DFT results

Formula	Space group	System	Theory	Result
SnTe0.5S0.5	Pnma	statistically disordered mixed crystal	DFT-HSE06	band gap from the valence band maximum to the conduction band edge near k = (0, 0.32, 0) 1.16 eV; band gap from the valence band maximum to the conduction band edge near k = (0, 0.49, 0.12) 1.30 eV; band gap from the valence band maximum to the conduction band edge near k = (0, 0.3, 0.24) 1.30 eV; band gap from the valence band maximum to the conduction band edge near k = (0, 0.36, 0.13) 1.54 eV
LuTa0.5Nb0.5O4	C2/c	statistically disordered mixed crystal	DFT-HSE06	band gap from the valence band maximum to the conduction band edge near k = (0.01, 0.2, 0.35) 5.37 eV; E_g to the CB edge at the BZ-boundary k-point (0, 1, 0) 5.40 eV; band gap from the valence band maximum to the conduction band edge near k = (0.2, 1, −0.14) 5.46 eV; band gap from the valence band maximum to the conduction band edge near k = (0.59, 0, −0.61) 5.56 eV
Mg0.125Zn0.875GeAs2	I-42d	statistically disordered mixed crystal	DFT-HSE06	E_g to the CB edge at the BZ-boundary k-point (0.5, 0.5, 0) 1.37 eV
WTe0.733Se1.267	P63/mmc	random alloy	DFT-HSE06	energy separation between the VBM and the lowest conduction band at the K point 1.77 eV